Calculated properties

| Crystal | Space group | Theory | Formation energy [eV/atom] | lab value |
|---|---|---|---|---|
| NaCuTiS$_3$ | Cmcm | r²SCAN+rVV10 | -1.23 | - |
| monoclinic GaTe | - | r²SCAN+rVV10 | -0.42 | formation enthalpy = -78 kJ/mol (298 K, calorimetry) |
| PdGeSb | P2$_1$3 | DFT (r2SCAN) | -0.17 | - |
| orthorhombic ScAlSe₃ | Ama2 | HSE06+D3 | -1.44 | - |
| RbNaSb2S4 | P2/c | r²SCAN+rVV10 | -0.81 | - |
| KICl2 | P63/mmc | DFT (PBE) | -1.10 | - |
| TbScS$_2$ | R-3m | DFT (r2SCAN) | -2.19 | - |
| alpha-GaGeTe | - | r²SCAN+rVV10 | -0.28 | - |